Computed values

Formula & Space group & System & Functional & CBM depth below vacuum [eV] \\
\hline
β-YPS(110) & C2/m, No. 12 & 16.1 Å film & HSE06@PBE & 1.7 \\